With r2SCAN+rVV10, we obtain for F-43m CuBr(100) on F-43m AlP(100), fit 2 (remark: this method missed its lab check) a valence band step from AlP to CuBr of 1.19 eV and a conduction band step from AlP to CuBr of 0.18 eV.